DFT results

formula	space group	system	method	remark	bulk elastic modulus [GPa]	experiment
Ge₃SiC₂	P3m1	-	GFN1-xTB (tight binding)	-	53	-
Ta₂VC₃	C2/c	-	PET-OMat-S (machine-learned potential)	-	291	-
zinc silicon nitride (ZnSiN₂)	P3m1	-	CHGNet 0.3.0 (machine-learned potential)	-	152	-
InBAs₂	P-4m2	-	PBEsol	-	83	-
MnAu	Pm-3m	-	CHGNet 0.3.0 (machine-learned potential)	not the ground state	100	-
Ga₃P₂As	I-4m2	in the unit cell of In₃P₂As	GFN1-xTB (tight binding)	-	28	-
In₃Al₂As₅	Imm2	-	PBEsol	-	62	-
rock-salt TiC	Fm-3m	-	PBEsol	-	267	bulk modulus 242 GPa (NaCl structure, from elastic constants)
CaZn3O4	Amm2	-	rigid-ion Morse (force field)	-	116	-
zinc-blende ZnTe	-	-	PBEsol	-	51	bulk modulus 51 GPa (zincblende)
Cu₂GaInO₄	P-3m1	-	PBEsol	-	146	-
Al₅N₂P₂As	Cm	-	MACE-MPA-0 (machine-learned potential)	-	106	-
InAsAl₂P₄	P3m1	-	PET-MAD-S 1.6 (machine-learned potential)	-	70	-
TiVC2	P4/mmm	-	MACE-MPA-0 (machine-learned potential)	-	314	-
lead titanate (PbTiO₃)	Pm-3m	at a pressure of 5 GPa	rVV10	-	200	PbTiO3 (tetragonal perovskite, P4mm) at ambient pressure: bulk modulus 85.7 GPa (X-ray diffraction)
Ir₃PdGeSi₃	Pm	-	PET-OMat-S (machine-learned potential)	-	181	-